Simulation summary

At the r²SCAN+rVV10 level, monoclinic CaYIn2Te4 [P2/m] shows an elastic constant C11 of 59.5 GPa, an elastic constant C12 of 21.7 GPa, an elastic constant C13 of 26.8 GPa, an elastic constant C22 of 60.0 GPa, an elastic constant C23 of 29.0 GPa and an elastic constant C33 of 71.3 GPa.

According to r2SCAN meta-GGA, monoclinic RhInSn3 [C2/m] has an elastic constant C44 of 31.4 GPa, an elastic constant C55 of 44.2 GPa, an elastic constant C66 of 22.3 GPa, an elastic constant C15 of 5.0 GPa, an elastic constant C25 of -4.7 GPa and an elastic constant C35 of -7.2 GPa.

According to r2SCAN meta-GGA, orthorhombic LiAsF6·H2O [Imma] has an elastic constant C11 of 50.0 GPa, an elastic constant C12 of 17.7 GPa, an elastic constant C13 of 11.0 GPa, an elastic constant C22 of 66.2 GPa, an elastic constant C23 of 13.5 GPa and an elastic constant C33 of 34.6 GPa.

According to r²SCAN+rVV10, monoclinic BiPaS4 [C2/m] has an elastic constant C46 of -12.1 GPa.

At the r²SCAN+U level, hexagonal CaMnO3 [P6322] shows an elastic constant C11 of 174 GPa, an elastic constant C12 of 86.0 GPa, an elastic constant C13 of 54.9 GPa, an elastic constant C33 of 321 GPa and an elastic constant C44 of 55.4 GPa.

At the r2SCAN meta-GGA level, orthorhombic TiMn5Co6 [Immm] shows an elastic constant C44 of 129 GPa, an elastic constant C55 of 81.3 GPa and an elastic constant C66 of 133 GPa.

According to r2SCAN meta-GGA, orthorhombic BaCuMg2S4 [Cmcm] has an elastic constant C44 of 21.3 GPa, an elastic constant C55 of 25.9 GPa and an elastic constant C66 of 40.8 GPa.

At the r2SCAN meta-GGA level, MgCuAu4 [C2/m] shows an elastic constant C44 of 50.3 GPa, an elastic constant C55 of 29.7 GPa, an elastic constant C66 of 56.3 GPa, an elastic constant C15 of -5.6 GPa, an elastic constant C25 of -0.5 GPa and an elastic constant C35 of 12.4 GPa.

According to r2SCAN meta-GGA, tetragonal CaRuRhC2 [I-4m2] has an elastic constant C11 of 294 GPa, an elastic constant C12 of 163 GPa, an elastic constant C13 of 46.3 GPa, an elastic constant C33 of 150 GPa, an elastic constant C44 of 6.9 GPa and an elastic constant C66 of 185 GPa.

At the r2SCAN meta-GGA level, Au5GeBi [P4/mmm] shows an elastic constant C11 of 111 GPa, an elastic constant C12 of 90.5 GPa, an elastic constant C13 of 101 GPa, an elastic constant C33 of 124 GPa, an elastic constant C44 of 7.7 GPa and an elastic constant C66 of 12.7 GPa.

According to r2SCAN meta-GGA, Sc6Si2Se3S [C2/m] has an elastic constant C44 of 79.5 GPa, an elastic constant C55 of 51.2 GPa, an elastic constant C66 of 47.1 GPa, an elastic constant C15 of 14.5 GPa, an elastic constant C25 of -8.3 GPa and an elastic constant C35 of -7.8 GPa.

At the r2SCAN meta-GGA level, orthorhombic Sc3PdS [Cmcm] shows an elastic constant C11 of 153 GPa, an elastic constant C12 of 73.8 GPa, an elastic constant C13 of 48.6 GPa, an elastic constant C22 of 131 GPa, an elastic constant C23 of 68.7 GPa and an elastic constant C33 of 154 GPa.